Simulation summary

When monoclinic Rh$_{3}$Al$_{4}$ (space group Cm, No. 8) is calculated with PBE, the density of states within about 0.2 eV of the Fermi energy is 0.375 states/eV per atom. When SbTaS4 (space group Cm) (at 1.5 GPa) is calculated with LDA, the density of states within about 0.2 eV of the Fermi energy is 0.296 states/eV per atom.